Computed values

AuRb2K3O2Te (P-4m2) was studied in DFT (PBEsol), where its formation energy equals -1.0 eV atom⁻¹.
Within DFT (r2SCAN), NaCsPH (P3m1) is found to have a formation energy of -0.4 eV atom⁻¹.
Ru2SbAsS2 (P21) was studied in evGW@r2SCAN, where its calculated Eg equals 1.6 eV.
Within rev-vdW-DF2, Zr4MoHfN6 (Pm) (remark: doubtful: it includes the strain energy of another functional's geometry) is found to have a HfZr2N3–MoZr2N3 mixing energy (P21/m endmembers as reference) of -0.527 meV/atom.
Within hybrid DFT (HSE06), a (100) slab of MoZrSi (Pnma) (3.5 Å film) is found to have a calculated Eg of 0.0 eV.
Within HSE12, a (001) slab of Ga6Mn5 (Immm) (17.7 Å film) is found to have a calculated Eg of 0.0 eV.
A (110) slab of Ga4NiTi5 (P4/mmm) (7.8 Å film) was studied in r2SCAN+rVV10, where its calculated Eg equals 0.0 eV.
An ultrathin sheet of PtSSe was studied in DFT (PBEsol), where its EA equals 4.5 eV.
Within hybrid DFT (HSE06), PtY2Te (R3m) (remark: doubtful: it includes the strain energy of another functional's geometry) is found to have a formation energy of -1.5 eV atom⁻¹.
Al3Cu6EuBa2 (C2/m) was studied in HISS, where its spin polarisation in the vicinity of the Fermi level equals -5.97 %, its largest local magnetic moment (spin contribution) equals 7.004 Bohr magnetons and its BaCu2Al–EuCu2Al mixing energy (R-3m endmembers as reference) equals 4.628 meV/atom.
TlCsSe2 (I4/mcm) was studied in DFT (PBEsol), where its single-crystal elastic constant C33 equals 61.89 GPa, its single-crystal elastic constant C44 equals 8.04 GPa, its Γ-point frequency of the computational cell's topmost phonon branch equals 188.7 cm⁻¹, its Poisson's ratio (Voigt–Reuss–Hill average) equals 0.278, its longitudinal wave speed cL in a polycrystal equals 2.293 km s⁻¹ and its shear sound speed (polycrystalline) equals 1.271 km s⁻¹.
Within DFT (PBEsol), a (110) slab of ZnCoIr2 (P4mm) (3.8 Å film) is found to have an E_vac − EF of 5.1 eV.
Within DFT (r2SCAN), the (100) surface of HfCuSiAs (P4/nmm) (3.6 Å film) is found to have a surface energy γ of 1.5 J m⁻².
A neutral La vacancy in LaRh2P2 (P3221) (30-atom cell) was studied in BEEF-vdW, where its density of states within about 0.4 eV of the Fermi energy equals 0.514 states/eV per atom.
Within r2SCAN+SOC, a (001) slab of Au2Mg4Ca (P42/mnm) (8.9 Å film) (remark: doubtful: it includes the strain energy of another functional's geometry) is found to have a surface energy γ of 0.9 J m⁻².
Within r2SCAN+D4, a neutral Au vacancy (site 2 of 3) in Au5In (P2/m) (36-atom cell, Au-rich) is found to have a ΔEf of 0.3 eV.
Sc_{Mo} (site 1 of 2) in delta3-MoN (1 in 16) was studied in DFT (r2SCAN) (remark: doubtful: a reported test of magnetic order or of stability may not show what is said of it), where its mean distance between the dopant and its 6 nearest neighbours equals 2.207 Å.
Within DFT-LDA, Ge substituting for Al in Sc6Al2CN (I4/mmm) (1 in 6) (remark: doubtful: it includes the strain energy of another functional's geometry) is found to have an energy of substitution of -0.9 eV.
Within N12, Pd2CoNi3Sn8 (P1) (remark: doubtful: it includes the strain energy of another functional's geometry) is found to have a formation energy of -0.4 eV atom⁻¹.
Co2La2Mg3 (C2/m) was studied in DFT (r2SCAN), where its shortest interatomic distance d_min equals 2.240 Å.
A (11-20) film of KZnP (about 10 Å thick (on the ordered crystal's own axes), with Na for the outermost K) was studied in DFT (r2SCAN), where its calculated Eg equals 1.5 eV.
Within MACE-MPA-0+D3(BJ) (machine-learned potential), Lu2Ge2O7 (C2/m) is found to have a Voigt–Reuss–Hill shear modulus of 53.31 GPa, a modulus of elasticity (Hill average) of 142.6 GPa, a Poisson's ratio (Voigt–Reuss–Hill average) of 0.338, a longitudinal wave speed cL in a polycrystal of 5.659 km s⁻¹, a shear sound speed (polycrystalline) of 2.802 km s⁻¹ and a θD from elastic constants of 393.2 K.
Within PET-OMat-S (machine-learned potential), neutral Ge_{W} in W3Ge (Pm-3n) (32-atom cell, W-rich) is found to have a ΔEf of 0.7 eV.
Within PET-OMat-S (machine-learned potential), VTaN (P3m1) (remark: without LO-TO splitting) is found to have a highest phonon wavenumber at q = 0 (without LO–TO splitting) of 557 cm⁻¹.
A (10-10) slab of InZnPd4Sc2 (R-3m) (6.5 Å film) was studied in DFT (PBEsol), where its density of states within about 0.2 eV of the Fermi energy equals 0.545 states/eV per atom.
Within r2SCAN+rVV10, a (110) slab of NiCo2Rb2S4 (Fmmm) (4.9 Å film) is found to have a calculated Eg of 0.5 eV.
Al7Cu3Ru4 (P4/mmm) was studied in DFT (PBEsol), where its bulk modulus K equals 176 GPa.
SnAl3Cu12 (P-6m2) was studied in PET-OMat-S (machine-learned potential), where its shear sound speed (polycrystalline) equals 2.439 km s⁻¹ and its θD from elastic constants equals 347.2 K.
Within DFT (PBEsol), neutral Li_{i} in ZnCd5S5Se (Cm) (36-atom cell) is found to have a calculated width of the largest electronic gap close to EF of 0.962 eV and a calculated energy gap between occupied and unoccupied states of 0.000 eV.
Hf substituting for Y (10-fold site) in Y2NiGe6 (Pm) (1 in 8) was studied in DFT-LDA, where its density of states within about 0.4 eV of the Fermi energy equals 0.273 states/eV per atom.
Within PBEsol+DMFT, Co_{Ni} in NiZr5Sb3 (P63/mcm) (25% Co) is found to have a highest long-lived on-site d-electron moment in the paramagnetic (PM) phase of 0.302 Bohr magnetons and a highest instantaneous on-site magnetic moment of the d electrons of 1.508 Bohr magnetons.
GaIn3As4 (Pm-3m) was studied in DFT (r2SCAN), where its formation energy equals -0.1 eV atom⁻¹.